Calculated properties

- Hf3Ba on amorphous ZrO2: r2SCAN with HSE06 band edges (remark: a learned potential made the glass; doubtful) hole injection barrier 4.34 eV
- SiO2–Ir3Mo interface: r2SCAN with HSE06 band edges (remark: a learned potential made the glass; doubtful) hole injection barrier 4.53 eV
- SbTa on amorphous Al2O3: r2SCAN with HSE06 band edges (remark: a learned potential made the glass; doubtful) hole injection barrier 3.67 eV
- SiO2–Ir3Hf interface: r2SCAN with HSE06 band edges (remark: a learned potential made the glass; doubtful) hole injection barrier 4.92 eV
- single-layer BiOCl on a ZrSiS electrode: r2SCAN+rVV10 with HSE06 band edges (remark: this method failed a lab check: a barrier's change between two contacts, against spectra) hole injection barrier 3.37 eV
- Pd3Lu on amorphous SiO2: r2SCAN with HSE06 band edges (remark: a learned potential made the glass; doubtful) hole injection barrier 5.09 eV
- ZrO2–Ir3Hf interface: r2SCAN with HSE06 band edges (remark: a learned potential made the glass; doubtful) hole injection barrier 3.47 eV
- SiO2–HfNi interface: r2SCAN with HSE06 band edges (remark: a learned potential made the glass; doubtful) hole injection barrier 5.47 eV
- ZrO2–Mo3Sn interface: r2SCAN with HSE06 band edges (remark: a learned potential made the glass; doubtful) hole injection barrier 3.74 eV
- Nb3V on amorphous Al2O3: r2SCAN with HSE06 band edges (remark: a learned potential made the glass; doubtful) hole injection barrier 4.59 eV
- hexagonal NdGa2 (10-12) contact on monoclinic BiSe2 (100): r2SCAN+rVV10 with HSE06 band edges (remark: this method failed a lab check: a barrier's change between two metals on one substrate; 4f levels left out) hole injection barrier 1.06 eV
- ZrO2–CoRh interface: r2SCAN with HSE06 band edges (remark: a learned potential made the glass; doubtful) hole injection barrier 3.23 eV
- ZrO2–Ni3Ti interface: r2SCAN with HSE06 band edges (remark: a learned potential made the glass; doubtful) hole injection barrier 3.77 eV
- Al2O3–PtSi interface: r2SCAN with HSE06 band edges (remark: a learned potential made the glass; doubtful) hole injection barrier 3.88 eV
- Nb0.6Al0.4O2.1/4H-SiC interface: r2SCAN with hybrid band edges (remark: a learned potential made the glass) valence band lineup (semiconductor measured from the insulator) 2.54 eV
- Al0.7Ca0.3O1.35/GaN interface: r2SCAN with hybrid band edges (remark: a learned potential made the glass) valence band lineup (semiconductor measured from the insulator) 1.40 eV
- ErLaO3/GaN interface: r2SCAN with hybrid band edges (remark: a learned potential made the glass; 4f levels left out) valence band lineup (semiconductor measured from the insulator) 0.449 eV
- La0.6Ca0.4O1.3/4H-SiC interface: r2SCAN with hybrid band edges (remark: a learned potential made the glass) valence band lineup (semiconductor measured from the insulator) 2.28 eV
- SiO2–Mg3Sn interface: r2SCAN with HSE06 band edges (remark: a learned potential made the glass; doubtful) hole injection barrier 5.58 eV
- Nb0.8Er0.2O2.3/GaN interface: r2SCAN with hybrid band edges (remark: a learned potential made the glass; 4f levels left out) valence band lineup (semiconductor measured from the insulator) 1.21 eV
- Al0.6B0.4O0.91N0.39/GaN interface: r2SCAN with hybrid band edges (remark: a learned potential made the glass) valence band lineup (semiconductor measured from the insulator) 0.189 eV
- Al2O3–W3Hf interface: r2SCAN with HSE06 band edges (remark: a learned potential made the glass; doubtful) hole injection barrier 4.59 eV
- Al2O3–Zr3Ti interface: r2SCAN with HSE06 band edges (remark: a learned potential made the glass; doubtful) hole injection barrier 4.68 eV
- single-layer BiOCl on a Pd (110) electrode: r2SCAN+rVV10 with HSE06 band edges (remark: this method failed a lab check: a barrier's change between two contacts, against spectra) hole injection barrier 3.44 eV
- amorphous Nd0.6Si0.4O1.7 on 4H-SiC: r2SCAN with hybrid band edges (remark: a learned potential made the glass; 4f levels left out) valence band lineup (semiconductor measured from the insulator) 1.94 eV
- Al2O3–Fe3Hf interface: r2SCAN with HSE06 band edges (remark: a learned potential made the glass; doubtful) hole injection barrier 4.46 eV
- ZrO2–Ta3Ru interface: r2SCAN with HSE06 band edges (remark: a learned potential made the glass; doubtful) hole injection barrier 3.90 eV
- SiO2–AuCr interface: r2SCAN with HSE06 band edges (remark: a learned potential made the glass; doubtful) hole injection barrier 4.91 eV
- Al2O3–Ta3Y interface: r2SCAN with HSE06 band edges (remark: a learned potential made the glass; doubtful) hole injection barrier 4.94 eV
- HfSiO4–Tl interface: r2SCAN with HSE06 band edges (remark: a learned potential made the glass; doubtful) hole injection barrier 4.93 eV
- HfO2–Co3Al interface: r2SCAN with HSE06 band edges (remark: a learned potential made the glass; doubtful) hole injection barrier 3.90 eV
- Hf0.8Ho0.2O1.9/GaN interface: r2SCAN with hybrid band edges (remark: a learned potential made the glass; 4f levels left out) valence band lineup (semiconductor measured from the insulator) 1.08 eV